First-principles data

Q: What does rev-vdW-DF2 give for the band of the rock of CH3 bonded to N (mixed with the antisymmetric N-C stretch of CH3 bonded to N; skeletal bend at Hf bonded to N and six O; the 3rd highest in wavenumber of 3 such; one mode per cell) at the reacting site after the step SiMe3(NMe2) → SiMe3* + NMe2* on (-111)-oriented monoclinic HfO2 with a bare surface (A_cell = 1.3 nm²) (remark: not checked against measurements; the product may have lower forms)?
A: The per-cell infrared absorption intensity for light polarized normal to the surface is 1.0 km/mol.

Task: estimate the r2SCAN+rVV10 result for the band of the antisymmetric stretch of H bonded to Ge and Si (one mode per cell) at the reacting site after the step GeH3* → GeH* + H2(g) (at two bonded surface atoms (Si-GeH3 and Si-H)) on (110)-oriented silicon with hydrogen surface termination outside the reaction site (A_cell = 1.3 nm²) (remark: not checked against measurements; this method's intensities are noisy on Si and Ge, and weak ones by twofold or more; the product may have lower forms).
Answer: per-cell infrared absorption intensity for light polarized normal to the surface 35 km/mol

Task: estimate the rev-vdW-DF2 result for the band of the O-H stretch of weakly hydrogen-bonded OH bonded to Al (6 modes per cell) on AlN(10-10) passivated with one OH group on every outermost Al and one H atom on every outermost N (A_cell = 0.9 nm²) (remark: not checked against measurements).
Answer: per-cell infrared absorption intensity for light polarized normal to the surface 77 km/mol

Task: estimate the DFT-PBEsol result for the band of the bend of OH bonded to two Al (the 3rd highest in wavenumber of 3 such; one mode per cell) at the reacting site before the step O-H* + MoCl5 → O-MoCl4* + HCl on hydroxylated α-Al2O3(0001) with a bridging OH density of 15.3 nm⁻² (A_cell = 1.4 nm²) (remark: not checked against measurements; less sure, as it couples to atoms that were held; rough, from few k-points).
Answer: in-plane infrared intensity Ix + Iy per cell 640 km/mol

Q: What does rev-vdW-DF2 give for the band of the bend of OH bonded to Hf and Si (one mode per cell) at the reacting site after the step O-H* + HfCl4 → O-HfCl3* + HCl on amorphous SiO2 with a surface OH density of 4.1 nm⁻² (A_cell = 1.5 nm²) (remark: not checked against measurements; one small patch, and a learned potential made the glass; the product may have lower forms)?
A: The per-cell infrared absorption intensity for light polarized normal to the surface is 75 km/mol.

Q: What does DFT-PBEsol give for the band of the antisymmetric Si-H stretch of SiH3 bonded to Si (4 modes per cell) at the reacting site after the step Si2H6(g) → SiH3* + SiH3* (at the two atoms of one dimer (bare Si and bare Si)) on otherwise H-saturated 2×1 Si0.25Ge0.75(001) surface (A_cell = 2.5 nm²) (remark: not checked against measurements; the product may have lower forms)?
A: The per-cell infrared absorption intensity for light polarized normal to the surface is 15 km/mol.

Task: estimate the DFT-PBEsol result for the band of the bend of OH bonded to Hf and Zr (mixed with the Hf-O stretch of OH bonded to Hf and Zr; the 3rd highest in wavenumber of 3 such; one mode per cell) at the reacting site after the step O-H* + HfCl4 → O-HfCl3* + HCl on hydroxylated m-ZrO2(-111) with 4.5 bridging OH/nm² (A_cell = 1.3 nm²) (remark: not checked against measurements; the product may have lower forms; rough, from few k-points).
Answer: in-plane infrared intensity Ix + Iy per cell 78 km/mol

Q: What does r2SCAN+rVV10 give for the band of the Si-Cl stretch of Cl bonded to Si (one mode per cell) at the reacting site before the step Cl* + H* → HCl(g) (with both atoms from the first of two neighbouring top atoms that aren't dimerised (SiH-Cl and SiH-H); each site atom also has an outer H) on otherwise H-covered Ge(001)-2×1, with its top layer of Si (2.6 nm² cell) (remark: not checked against measurements; this method's intensities are noisy on Si and Ge, and weak ones by twofold or more)?
A: The per-cell infrared absorption intensity for light polarized normal to the surface is 25 km/mol.

Task: estimate the rev-vdW-DF2 result for the band of the O-H stretch of OH bonded to Ga (3 modes per cell) on OH/H2O-terminated GaN(0001) (3:1 ratio, all surface Ga atoms capped) (A_cell = 1.0 nm²) (remark: not checked against measurements; the slab has an unscreened polarization field).
Answer: per-cell infrared absorption intensity for light polarized normal to the surface 19 km/mol

Q: What does rev-vdW-DF2 give for the band of the rock of NH2 bonded to Si (one mode per cell) at the reacting site before the step N-MoCl4* + NH3 → N-MoCl3(NH2)* + HCl (earlier: MoCl5 binds at N-H and loses Cl as HCl; one surface proton had also moved) on NH2/NH-terminated β-Si3N4(0001) (6.0 NH2 nm⁻², 6.0 NH nm⁻²) (A_cell = 1.5 nm²) (remark: not checked against measurements; less sure, as it couples to atoms that were held)?
A: The per-cell infrared absorption intensity for light polarized normal to the surface is 1.0 km/mol.

Q: What does rev-vdW-DF2 give for the band of the C-H stretch of CH2 bonded to C and three Ru (the higher in wavenumber of 2 such; one mode per cell) at the reacting site before the step Et* + H* → C2H6 (earlier: C2H6 dissociates at a bond to H) on bare ruthenium (0001) substrate (A_cell = 1.0 nm²) (remark: not checked against measurements)?
A: The per-cell infrared absorption intensity for light polarized normal to the surface is 2.3 km/mol.

Task: estimate the r2SCAN+rVV10 result for the band of the N-H stretch of hydrogen-bonded NH bonded to two Si (the lower in wavenumber of 2 such; one mode per cell) on amorphous Si2N2O surface terminated with 1.7 NH2, 3.4 OH and 3.4 NH groups per nm² (A_cell = 1.2 nm²) (remark: not checked against measurements; one small patch, and a learned potential made the glass).
Answer: per-cell infrared absorption intensity for light polarized normal to the surface 12 km/mol

Task: estimate the DFT-PBEsol result for the band of the O-H stretch of OH bonded to Zn (4 modes per cell) on hydroxylated wurtzite ZnO(10-10) slab bearing 3.0 terminal OH groups, 3.0 bridging OH groups and 3.0 H2O molecules per square nanometer (A_cell = 1.3 nm²) (remark: not checked against measurements).
Answer: per-cell infrared absorption intensity for light polarized normal to the surface 53 km/mol